First-principles data

Calculations on As₂SeSBr₂ (space group #6) with BEEF-vdW yield an alloy formation enthalpy from the P21/m parent compounds AsSBr and AsSeBr of 2.680 meV per atom.

Calculations on As4SeS3Br4 (space group Cm) with r²SCAN+D3(BJ) (remark: doubtful: the cell and its end members may not have kept one structure) yield an alloy formation enthalpy from the P21/m parent compounds AsSBr and AsSeBr of -2.001 meV per atom.

With LDA, we obtain for As₄Se₃SBr₄ (space group #8) an alloy formation enthalpy from the P21/m parent compounds AsSBr and AsSeBr of 1.090 meV per atom.